Computed values

With BEEF-vdW, on RPBE's structures, we obtain for the (101) surface of BaRhBi in Pnma (slab: large) an adsorption energy of C by BEEF-vdW of 3.13 eV, an adsorption energy of CH3 by BEEF-vdW of 0.55 eV and an adsorption energy of C less that of CH3 by BEEF-vdW of 2.58 eV.